DFT results

Within HSE06 ΔSCF on r²SCAN+rVV10 geometries, an O atom (in C5H7O2; bonded to C, and to Hf of the surface; accepting an H bond from O; one of 2 alike) of reacted acetylacetone (enol) (split into C5H7O2 (on Hf) and H (on O)) on (-111)-oriented monoclinic HfO2 after surface hydroxylation (2.3 × 10¹⁴ terminal and 2.3 × 10¹⁴ bridging OH groups/cm²) (coverage 0.76 per nm²) (remark: its lab check passed, but had no case like this; other products may be lower) is found to have an O 1s core-electron binding energy (CEBE) from the adsorbate-free substrate's vacuum level on a scale anchored to one measured line of 536.70 eV and a ΔBE(O 1s) vs. the substrate peak of 1.51 eV.
Within ωB97X-D3(BJ), gas-phase ligand exchange between SnCl2 and Al(CH3)3 to form Sn(CH3)Cl and Al(CH3)2Cl is found to have a reacting Sn-Cl bond length in reactant 1 of 2.35 angstrom, a Sn–Cl Mayer bond order in the first reactant (reacting bond) of 1.01, an atomic charge of Sn in the first reactant from Hirshfeld population analysis of 0.49 e, a bond distance d(Al–C) (reactant 2, reacting bond) of 1.96 angstrom, a Mayer's bond order for the reacting aluminum-carbon bond in the second-listed reactant of 1.05 and a Hirshfeld partial charge on the Al atom of the second reactant of 0.59 e.
Within DFT (PBEsol), Pca2₁ ZrO2 with 6.25% Ti on the cation sites (clamped to the polar phase's (001) plane at -2% biaxial strain, in its own lowest orientation, one quasi-random Zr30Ti2O64 cell) (remark: not checked against measurements) is found to have a minimum pseudocubic lattice parameter of 4.929 angstrom, a bpc (apc ≤ bpc ≤ cpc) of 5.144 angstrom and a max(apc, bpc, cpc) of 5.265 angstrom.
AlF2 adsorbed on RhAl(110) exposing both Al and Rh atoms was studied in RPBE//rev-vdW-DF2 (remark: the same calculation in rev-vdW-DF2 missed its lab check), where its E_form (ref. Al(s), HF(g), H2(g)) equals -3.75 eV.